Compound; Space group; Theory; Remark; Result
monolayer MoSi2N4 on NbS2; -; r²SCAN+rVV10; -; "W_ad (unrelaxed) 0.329 J/m2; out-of-plane spacing between the 2D layer and the electrode 3.28 Å; contact work function 6.28 eV; vacuum level with the sheet relative to that without it -0.828 eV"
Cr₃C₂(001) deposited on cubic CuI(110); -; r²SCAN+rVV10; -; "shortest film–substrate distance 2.03 Å; interface dipole potential 0.918 eV"
Pd₄Se(001) deposited on MgS(100); -; r²SCAN+rVV10; this method failed a lab check: work of separation; work of separation W_sep 1.61 J/m2
P21/m ZrS3(001) on P6/mmm Li3N(10-10); -; r²SCAN+rVV10 with HSE06 band edges; -; "valence band offset E_v(ZrS₃) − E_v(Li₃N) -1.21 eV; conduction band offset E_c(ZrS₃) − E_c(Li₃N) -1.25 eV"
monolayer GaS on Au(111); -; r²SCAN+rVV10 with HSE06 band edges; this method failed a lab check: a barrier's change between two contacts, against spectra; "φ_Bn 0.866 eV; φ_Bp 2.41 eV"
F-43m ZnS(110) on C2/c Y2SiO5(20-1); -; r²SCAN+rVV10; -; "work of separation W_sep 0.658 J/m2; shortest film–substrate distance 1.94 Å; interface dipole potential 1.09 eV"
Fm-3m InTe(100) on R-3c Al2O3(01-12); -; r²SCAN+rVV10; this method failed a lab check: work of separation; work of separation W_sep 0.494 J/m2
NiAl(110)/1L WSSe (Se side down); -; r²SCAN+rVV10 with HSE06 band edges; this method failed a lab check: a barrier's change between two contacts, against spectra; "φ_Bn 1.40 eV; φ_Bp 0.532 eV"
2D heterostructure HfSSe/PdS₂; -; r²SCAN+rVV10; -; "interlayer binding energy 14.8 meV/Å²; d_interlayer 3.24 Å; interface dipole energy 0.0664 eV"
CoNi₂Be₃; P4/mmm; r²SCAN; -; V/N 8.6 Å^3/atom
RbBr(100) deposited on IrF₃(101̄1); -; r²SCAN+rVV10; -; "work of separation W_sep 0.627 J/m2; shortest film–substrate distance 2.44 Å; interface dipole potential -4.10 eV"
SrHfO₃(001) deposited on InGaAs₂(100) [zincblende (110)], coincidence cell 3; -; r²SCAN+rVV10; -; "work of separation W_sep 1.33 J/m2; shortest film–substrate distance 1.94 Å; interface dipole potential -1.84 eV"
K(110) deposited on MgO(100), coincidence cell 2; -; r²SCAN+rVV10; this method failed a lab check: work of separation; work of separation W_sep 0.201 J/m2
InAs(110)/InGaSb₂(100) [zincblende (110)] interface; -; r²SCAN+rVV10 with HSE06 band edges; -; "valence band offset E_v(InAs) − E_v(InGaSb₂) -0.642 eV; conduction band offset E_c(InAs) − E_c(InGaSb₂) -0.464 eV"
Ba₂HfS₄(001)/Ba₂ZrS₄(001) interface; -; r²SCAN+rVV10 with HSE06 band edges; -; "valence band offset E_v(Ba₂HfS₄) − E_v(Ba₂ZrS₄) -0.0657 eV; conduction band offset E_c(Ba₂HfS₄) − E_c(Ba₂ZrS₄) 0.195 eV"
Mo on an InGaAs₂(110) substrate; -; r²SCAN with HSE06 band edges; "this method failed a lab check: a barrier's change between two contacts on one III–V crystal; this method failed a lab check: a barrier's change between two nitrides or other such compounds on Si or Ge"; "φ_Bn -0.146 eV; φ_Bp 0.665 eV"
Li₂Te(111) deposited on ZnSe(111)B, coincidence cell 3; -; r²SCAN+rVV10; -; "work of separation W_sep 0.741 J/m2; shortest film–substrate distance 2.45 Å; interface dipole potential -2.25 eV"
IrO₂(100) deposited on CaMg₂N₂(0001); -; r²SCAN+rVV10; -; "shortest film–substrate distance 1.87 Å; interface dipole potential 4.14 eV"
PbMg2O4; Imma; r²SCAN; -; "modulus of rigidity 64 GPa; elastic modulus 164 GPa"
BaF₂(110) deposited on Ba₄Ta₂O₉(0001); -; r²SCAN+rVV10; -; "work of separation W_sep 0.780 J/m2; shortest film–substrate distance 2.53 Å; interface dipole potential 0.925 eV"
SrTe(100)/GaBO₃(101̄4) interface; -; r²SCAN+rVV10 with HSE06 band edges; -; "valence band offset E_v(SrTe) − E_v(GaBO₃) 3.93 eV; conduction band offset E_c(SrTe) − E_c(GaBO₃) -0.181 eV"
Fm-3m NaCl(100) on Cmcm Ta3N5(001); -; r²SCAN+rVV10; -; "work of separation W_sep 0.672 J/m2; shortest film–substrate distance 2.37 Å; interface dipole potential -0.338 eV"
Hf₂Ti₂C₃N; R3m; r²SCAN; -; theoretical band-gap energy 0.00 eV
YSi(010) deposited on ZnF₂(110), coincidence cell 3; -; r²SCAN+rVV10; -; "shortest film–substrate distance 2.23 Å; interface dipole potential -2.14 eV"
InAs/Al₀.₆₂₅Ga₀.₃₇₅As₀.₅₆₂₅Sb₀.₄₃₇₅ heterostructure on InP(001); -; HSE06 with spin–orbit coupling; -; "conduction band offset E_c(Al₀.₆₂₅Ga₀.₃₇₅As₀.₅₆₂₅Sb₀.₄₃₇₅) − E_c(InAs) 1.17 eV; valence band offset E_v(InAs) − E_v(Al₀.₆₂₅Ga₀.₃₇₅As₀.₅₆₂₅Sb₀.₄₃₇₅) 0.0530 eV; theoretical bandgap of InAs 0.319 eV; theoretical bandgap of Al₀.₆₂₅Ga₀.₃₇₅As₀.₅₆₂₅Sb₀.₄₃₇₅ 1.54 eV"
SnS(100) covered by PtCoO₂(011̄2); -; r²SCAN+rVV10 with HSE06 band edges; this method failed a lab check: a barrier's change between two metals on one substrate; "φ_Bn 0.698 eV; φ_Bp 0.531 eV"
NbRuSb(110)/TiNiSn(110) interface; -; r²SCAN+rVV10 with HSE06 band edges; -; "valence band offset E_v(NbRuSb) − E_v(TiNiSn) 0.0634 eV; conduction band offset E_c(NbRuSb) − E_c(TiNiSn) 0.461 eV"
Hf₂RuZn; Fm3̄m; r²SCAN; -; "mass density 12.46 g/cm³; decomposition energy (negative if stable) 125 meV/atom; cohesive energy 5.55 eV per atom; D(E_F) 0.47 per eV per atom"
AlN(112̄0) deposited on ZnGeN₂(010); -; r²SCAN+rVV10; -; "work of separation W_sep 4.50 J/m2; shortest film–substrate distance 1.86 Å; interface dipole potential -0.793 eV"
NaF(100) covered by K(100); -; r²SCAN+rVV10 with HSE06 band edges; this method failed a lab check: a barrier's change between two metals on one substrate; "φ_Bn 1.77 eV; φ_Bp 7.07 eV"
Ni(001) on ε-TaN-type TaN(101̄1); -; r²SCAN+rVV10; -; "work of separation W_sep 3.83 J/m2; adhesion energy W_ad (capped at twice the metal's surface energy) 3.83 J/m2; angle of contact 71.6 deg; vertical distance across the interface 1.41 Å"
Y₂C(0001) deposited on Mn₂Au(110), coincidence cell 2; -; r²SCAN+rVV10; -; "work of separation W_sep 2.86 J/m2; shortest film–substrate distance 2.88 Å; Φ(Y₂C) − Φ(Mn₂Au) -0.691 eV"